At the r2SCANh level, pseudobrookite cobalt dititanate shows an energy of formation of -2.9 eV/atom. According to r2SCAN, Ta2N in P-31m has a net moment of 0.0 μB/atom.